First-principles data

At the DFT-LDA level, BaSrZr2O6 [R3] (remark: doubtful: it includes the strain energy of another functional's geometry) shows a formation energy referenced to the R-3 phases of SrZrO3 and BaZrO3 of 0.106 meV atom⁻¹.